compound, space group, system, theory, remark, result
corundum (Al2O3), -, "substitutional Ca on the Al site complexed with substitutional La on the Al site (Ca_{Al}–La_{Al}), ground-state configuration in each charge state", DFT-HSE06, not checked against measurements, "relaxation volume ΔV_rel of the -1 charge state, Fermi energy at the valence band edge 29.4 Å^3; relaxation volume (charge state -1, electron reservoir at the CBM) 21.2 Å^3; strain derivative of the defect formation energy, dE_f/dε, for biaxial tension in the (001) plane, q = -1, E_F at the VBM -1071 meV/%; minimum ∂E_form/∂ε over orientations, uniaxial tension along [100] with lateral relaxation, charge state -1, Fermi level at E_v -400 meV/%; maximum strain derivative of the defect formation energy over orientations, uniaxial tension along [100], charge state -1, Fermi level at the VBM -363 meV/%"
wurtzite GaN, P63mc, "substitutional As on the N site complexed with substitutional Zn on the Ga site (As_{N}–Zn_{Ga}), ground-state configuration in each charge state", DFT-r2SCAN, not checked against measurements, "relaxation volume ΔV_rel of the -1 charge state, Fermi energy at the valence band edge 18.0 Å^3; relaxation volume (charge state -1, electron reservoir at the CBM) 12.3 Å^3; strain derivative of the defect formation energy, dE_f/dε, for biaxial tension in the (001) plane, q = -1, E_F at the VBM -296 meV/%; minimum ∂E_form/∂ε over orientations, uniaxial tension along [100] with lateral relaxation, charge state -1, Fermi level at E_v -104 meV/%; maximum strain derivative of the defect formation energy over orientations, uniaxial tension along [100], charge state -1, Fermi level at the VBM -98 meV/%"
wurtzite ZnO, P63mc, "substitutional N on the O site complexed with Li in an interstitial position (N_{O}–Li_{i}), ground-state configuration in each charge state", DD-r²SCAN, not checked against measurements, "V_rel (q = 0) 5.5 Å^3; slope of the defect formation energy versus biaxial strain in the (001) plane (tensile positive) for charge state 0 -49 meV/%; dE_f/dε for uniaxial stress ∥ [100] (ε > 0 in tension, q = 0, min. over orientations) -16 meV/%; highest slope of formation energy vs. tensile strain among defect orientations, uniaxial stress along [100], charge 0 -10 meV/%"
ordered Hf0.5Zr0.5O2, Pc, "substitutional La on the Hf site complexed with substitutional La on the Zr site (La_{Hf}–La_{Zr}), ordered alloy, ground-state structure in each charge state", DFT-r2SCAN, not checked against measurements, "V_rel (q = 0) 29.2 Å^3; slope of the defect formation energy versus biaxial strain in the (001) plane (tensile positive) for charge state 0 -497 meV/%; ∂E_form/∂ε for [100] uniaxial loading with free lateral relaxation, tensile strain positive, charge 0 -125 meV/%"
baddeleyite (ZrO2), -, "substitutional Ge on the Zr site complexed with substitutional Ge on the Zr site (Ge_{Zr}–Ge_{Zr}), ground-state configuration in each charge state", DFT-HSE06, not checked against measurements, "relaxation volume ΔV_rel of the +1 charge state, Fermi energy at the valence band edge -5.2 Å^3; relaxation volume (charge state +1, electron reservoir at the CBM) -5.8 Å^3"
diamond-cubic Ge, -, "As substitutional complexed with a Bi substitutional (As_{Ge}–Bi_{Ge}), ground-state configuration in each charge state", DD-r²SCAN, the pair may not be bound, "relaxation volume ΔV_rel of the +2 charge state, Fermi energy at the valence band edge 21.5 Å^3; relaxation volume (charge state +2, electron reservoir at the CBM) 37.0 Å^3; strain derivative of the defect formation energy, dE_f/dε, for biaxial tension in the (001) plane, q = +2, E_F at the VBM -129 meV/%; minimum ∂E_form/∂ε over orientations, uniaxial tension along [110] with lateral relaxation, charge state +2, Fermi level at E_v -65 meV/%; maximum strain derivative of the defect formation energy over orientations, uniaxial tension along [110], charge state +2, Fermi level at the VBM -61 meV/%"
Ti2AlC (titanium aluminum carbide), P63/mmc, "phosphorus trapped by the titanium vacancy, 5 Ti and 7 Al neighbouring P, after migration of one Al from its own sublattice to that of Ti", DFT-r2SCAN, "rough, from a coarse k-mesh", relaxation volume -7.4 Å^3
Si2N2O, Cmc21, "substitutional C on the N site complexed with a N-on-O antisite defect (C_{N}–N_{O}), ground-state configuration in each charge state", DFT-HSE06, not checked against measurements, "relaxation volume ΔV_rel of the -1 charge state, Fermi energy at the valence band edge 9.0 Å^3; relaxation volume (charge state -1, electron reservoir at the CBM) -0.3 Å^3"
diamond cubic Si, -, "In substitutional complexed with Cr in an interstitial position (In_{Si}–Cr_{i}), ground-state configuration in each charge state", DFT-r2SCAN, -, "V_rel (q = 0) 17.8 Å^3; slope of the defect formation energy versus biaxial strain in the (001) plane (tensile positive) for charge state 0 -136 meV/%; dE_f/dε for uniaxial stress ∥ [110] (ε > 0 in tension, q = 0, min. over orientations) -74 meV/%; highest slope of formation energy vs. tensile strain among defect orientations, uniaxial stress along [110], charge 0 -54 meV/%"
4H-SiC, -, "substitutional Al on the Si site complexed with substitutional B on the C site (Al_{Si}–B_{C}), ground-state configuration in each charge state", DFT-HSE06, not checked against measurements, "relaxation volume ΔV_rel of the -1 charge state, Fermi energy at the valence band edge 8.4 Å^3; relaxation volume (charge state -1, electron reservoir at the CBM) 8.0 Å^3; strain derivative of the defect formation energy, dE_f/dε, for biaxial tension in the (001) plane, q = -1, E_F at the VBM -160 meV/%; minimum ∂E_form/∂ε over orientations, uniaxial tension along [100] with lateral relaxation, charge state -1, Fermi level at E_v -106 meV/%; maximum strain derivative of the defect formation energy over orientations, uniaxial tension along [100], charge state -1, Fermi level at the VBM -42 meV/%"
alpha-quartz SiO2, P3221, "substitutional C on the O site complexed with Li in an interstitial position (C_{O}–Li_{i}), ground-state configuration in each charge state", DFT-HSE06, not checked against measurements, V_rel (q = 0) 10.3 Å^3
rutile SnO2, P42/mnm, "Rh on Sn's site, in its lowest form at each charge", DFT-r2SCAN, not checked against measurements, "relaxation volume ΔV_rel of the -1 charge state, Fermi energy at the valence band edge -1.7 Å^3; relaxation volume (charge state -1, electron reservoir at the CBM) -10.3 Å^3; strain derivative of the defect formation energy, dE_f/dε, for biaxial tension in the (001) plane, q = -1, E_F at the VBM 27 meV/%; slope of defect formation energy vs. tensile strain, uniaxial stress along [100], charge -1, Fermi level at the valence band edge 5 meV/%"
Ni2Al3 intermetallic, P-3m1, "P in an interstitial position (P_{i}), alternative low-energy site, P kicks out a host Al atom and occupies its site, coordinated by 5 Ni and 4 Al, 0.19 Å from the nearest ideal Al position, with host Al displaced off-lattice", DFT-r2SCAN, "rough, from a coarse k-mesh", relaxation volume 4.0 Å^3
cubic Y2O3, -, "substitutional Hf on the Y site complexed with substitutional N on the O site (Hf_{Y}–N_{O}), ground-state configuration in each charge state", DFT-r2SCAN, not checked against measurements, "relaxation volume ΔV_rel of the -1 charge state, Fermi energy at the valence band edge -2.4 Å^3; relaxation volume (charge state -1, electron reservoir at the CBM) -6.7 Å^3"
zinc-blende AlAs, F-43m, "interstitial Zn, in the lowest form on its migration path", DFT-PBEsol, a rival form or path lies close; not checked against measurements, V_rel (q = 0) 11.4 Å^3
rutile GeO2, P42/mnm, "Ga on Ge's site next to a vacancy of O, in its lowest form at each charge", DFT-HSE06, not checked against measurements, "relaxation volume ΔV_rel of the +1 charge state, Fermi energy at the valence band edge 4.1 Å^3; relaxation volume (charge state +1, electron reservoir at the CBM) 12.5 Å^3; strain derivative of the defect formation energy, dE_f/dε, for biaxial tension in the (001) plane, q = +1, E_F at the VBM -62 meV/%; slope of defect formation energy vs. tensile strain, uniaxial stress along [100], charge +1, Fermi level at the valence band edge -17 meV/%"